First-principles data

According to LAK on r2SCAN geometries, a Ga atom (bonded to 4 O; 3.95 Å from the defect) at interstitial H (charge +1; as a hydroxyl; nearest metals Ga at 2.6 Å, In at 2.8 Å, Ga at 2.9 Å, Zn at 3.0 Å and Zn at 3.4 Å) in amorphous InGaZnO4 of low density (4.75 g/cm³) (remark: such values missed their lab check; a learned potential made the glass) has a ⁷¹Ga quadrupolar coupling constant C_Q of -18.3 MHz.
According to HSE06 on r2SCAN geometries, a Ga atom (bonded to 4 O; 3.78 Å from the defect) at an O vacancy holding two H (charge +2; as one H on metal and a hydroxyl; the missing O was bonded to 2 Ga and 1 Zn; nearest metals Ga at 1.8 Å, Ga at 1.9 Å, Zn at 2.3 Å, Zn at 2.7 Å and Zn at 3.6 Å) in gallium zinc oxide (amorphous, 1 Ga per 2 Zn) (remark: such values missed their lab check; a learned potential made the glass; the sign means little, as η is near 1) has a ⁷¹Ga quadrupolar coupling constant C_Q of 14.4 MHz.
At the HSE06 on r2SCAN geometries level, a Ga atom (bonded to 4 O; to 5 O without the defect; 2.21 Å from the defect) at an O vacancy holding one H (charge +1; as H on metal; the missing O was bonded to 2 In and 2 Ga; nearest metals Ga at 1.8 Å, Ga at 2.2 Å, In at 2.3 Å, In at 2.7 Å and Ga at 3.5 Å) in indium gallium oxide (amorphous, 1 In per 2 Ga) (remark: such values missed their lab check; a learned potential made the glass; includes a lasting rearrangement of the glass; the sign means little, as η is near 1) shows a ⁷¹Ga quadrupolar coupling constant C_Q of 14.2 MHz.
According to LAK on r2SCAN geometries, a Ga atom (with a share of the trapped electrons; neighbours O at 1.82, 1.91 and 1.92 Å; nearest metal In at 2.69 Å; 1.37 Å from the defect) at an O vacancy (charge 0; the missing O was bonded to 1 In, 1 Ga and 1 Zn; nearest metals Ga at 1.4 Å, Zn at 2.0 Å, In at 2.0 Å, In at 3.3 Å and Zn at 3.4 Å) in a-In–Ga–Zn–O with cation ratio In:Ga:Zn = 2:3:1 (remark: such values missed their lab check; a learned potential made the glass) has a ⁷¹Ga quadrupolar coupling constant C_Q of 26.9 MHz and an electric field gradient asymmetry parameter of 0.46.
At the r2SCAN level, a Ga atom (bonded to 6 O at 1.86 to 2.15 Å) in indium gallium oxide (amorphous, 1 In per 1 Ga) (pristine structure from quench run 3) (remark: such values missed their lab check; a learned potential made the glass) shows a ⁷¹Ga quadrupolar coupling constant C_Q of -23.6 MHz and an electric field gradient asymmetry parameter of 0.12.
According to HSE06 on r2SCAN geometries, a Ga atom (bonded to 4 O; to 5 O without the defect; 3.21 Å from the defect) at an O vacancy (charge 0; the missing O was bonded to 3 Ga; nearest metals Ga at 1.7 Å, Ga at 1.9 Å, Ga at 3.1 Å, Ga at 3.2 Å and Ga at 3.7 Å) in a-Ga2O3 (remark: such values missed their lab check; a learned potential made the glass; includes a lasting rearrangement of the glass) has a ⁷¹Ga quadrupolar coupling constant C_Q of -16.4 MHz.
According to HSE06 on r2SCAN geometries, a Ga atom (bonded to 5 O at 1.85 to 2.04 Å) in a-In–Ga–Zn–O with cation ratio In:Ga:Zn = 1:4:1 (pristine structure from quench run 2) (remark: such values missed their lab check; a learned potential made the glass) has a ⁷¹Ga quadrupolar coupling constant C_Q of -9.2 MHz.
At the LAK on r2SCAN geometries level, a Ga atom (neighbours O at 1.82, 1.83 and 1.86 Å; H at 1.73 Å; nearest metal Zn at 2.99 Å; 1.73 Å from the defect) at an O vacancy holding one H (charge -1; as H on metal; the missing O was bonded to 1 In, 1 Ga and 2 Zn; nearest metals Zn at 1.9 Å, Ga at 1.9 Å, Zn at 2.4 Å, In at 3.2 Å and Ga at 3.4 Å) in amorphous In-Ga-Zn oxide (In:Ga:Zn = 3:1:2) (remark: such values missed their lab check; a learned potential made the glass; it may ionize in a larger cell; metals trap two of the electrons, and in HSE06 such forms are almost never as stable as charge +1) shows a ⁷¹Ga quadrupolar coupling constant C_Q of 21.0 MHz and an electric field gradient asymmetry parameter of 0.23.
According to LAK on r2SCAN geometries, a Ga atom (neighbours O at 1.80, 1.89 and 1.89 Å; H at 1.60 Å; nearest metal Zn at 3.04 Å; 1.6 Å from the defect) at an O vacancy holding two H (charge +2; as one H on metal and a hydroxyl; the missing O was bonded to 1 Ga and 3 Zn; nearest metals Ga at 1.7 Å, Zn at 2.0 Å, Zn at 2.1 Å, Zn at 2.4 Å and Ga at 3.3 Å) in a-In–Ga–Zn–O with cation ratio In:Ga:Zn = 1:3:6 (remark: such values missed their lab check; a learned potential made the glass; includes a lasting rearrangement of the glass) has a ⁷¹Ga quadrupolar coupling constant C_Q of -19.6 MHz and an electric field gradient asymmetry parameter of 0.36.
At the r2SCAN level, a Ga atom (bonded to 4 O; to 5 O without the defect; 2.48 Å from the defect) at interstitial H (charge -1; as H on metal; nearest metals Ga at 1.5 Å, Ga at 2.5 Å, In at 2.5 Å, Ga at 3.0 Å and Ga at 3.2 Å) in indium gallium oxide (amorphous, 1 In per 5 Ga) (remark: such values missed their lab check; a learned potential made the glass; usually not the lowest form at this charge; includes a lasting rearrangement of the glass) shows a ⁷¹Ga quadrupolar coupling constant C_Q of 15.9 MHz and an electric field gradient asymmetry parameter of 0.64.
According to HSE06 on r2SCAN geometries, a Ga atom (bonded to 6 O; 2.32 Å from the defect) at an O vacancy holding two H (charge +2; as one H on metal and a hydroxyl; the missing O was bonded to 4 In; nearest metals In at 2.0 Å, In at 2.3 Å, In at 2.4 Å, In at 2.7 Å and In at 3.6 Å) in amorphous In-Ga-Zn oxide (In:Ga:Zn = 2:1:1) (remark: such values missed their lab check; a learned potential made the glass) has a ⁷¹Ga quadrupolar coupling constant C_Q of -10.6 MHz.
At the LAK on r2SCAN geometries level, a Ga atom (bonded to 4 O; 3.16 Å from the defect) at interstitial H (charge +1; as a hydroxyl; nearest metals Ga at 2.4 Å, Zn at 2.5 Å, Ga at 3.2 Å, In at 3.3 Å and In at 3.6 Å) in amorphous In-Ga-Zn oxide (In:Ga:Zn = 1:1:2) (remark: such values missed their lab check; a learned potential made the glass) shows a ⁷¹Ga quadrupolar coupling constant C_Q of 21.5 MHz.
At the r2SCAN level, a Ga atom (bonded to 4 O; 2.41 Å from the defect) at an O vacancy holding one H (charge +1; as H on metal; the missing O was bonded to 3 Ga; nearest metals Ga at 1.9 Å, Ga at 2.4 Å, Ga at 2.6 Å, Ga at 3.0 Å and Zn at 3.3 Å) in gallium zinc oxide (amorphous, 2 Ga per 1 Zn) (remark: such values missed their lab check; a learned potential made the glass; includes a lasting rearrangement of the glass) shows a ⁷¹Ga quadrupolar coupling constant C_Q of 27.5 MHz and an electric field gradient asymmetry parameter of 0.43.
According to r2SCAN, a Ga atom (bonded to 5 O at 1.87 to 2.03 Å) in amorphous In-Ga-Zn oxide (In:Ga:Zn = 1:3:2) (defect-free, quenched sample 1) (remark: such values missed their lab check; a learned potential made the glass) has a ⁷¹Ga quadrupolar coupling constant C_Q of -10.8 MHz and an electric field gradient asymmetry parameter of 0.61.
At the r2SCAN level, a Ga atom (with a share of the trapped electrons; neighbours O at 1.90, 1.96 and 2.08 Å; nearest metal Zn at 2.38 Å; 4.02 Å from the defect) at an O vacancy holding one H (charge -1; as H on metal; the missing O was bonded to 1 In, 2 Ga and 1 Zn; nearest metals Zn at 1.8 Å, In at 2.2 Å, Ga at 2.4 Å, Ga at 3.1 Å and Zn at 3.4 Å) in a-In–Ga–Zn–O with cation ratio In:Ga:Zn = 1:2:1 (remark: such values missed their lab check; a learned potential made the glass; it may ionize in a larger cell; metals trap two of the electrons, and in HSE06 such forms are almost never as stable as charge +1) shows a ⁷¹Ga quadrupolar coupling constant C_Q of -32.0 MHz and an electric field gradient asymmetry parameter of 0.46.
According to r2SCAN, a Ga atom (bonded to 5 O; 2.65 Å from the defect) at interstitial H (charge +1; as a hydroxyl; nearest metals Ga at 2.2 Å, Ga at 2.5 Å, Ga at 2.7 Å, In at 2.8 Å and Ga at 3.3 Å) in a-In–Ga–Zn–O with cation ratio In:Ga:Zn = 2:2:1 (remark: such values missed their lab check; a learned potential made the glass) has a ⁷¹Ga quadrupolar coupling constant C_Q of -8.6 MHz and an electric field gradient asymmetry parameter of 0.48.